When AlBNAs [P-6m2] is calculated with PET-OMAD-S+D3(BJ) (machine-learned potential), the bulk elastic modulus is 85 GPa.
When BiLiCl₆ [R-3] is calculated with PET-MAD-S 1.6 (machine-learned potential), the bulk elastic modulus is 15 GPa.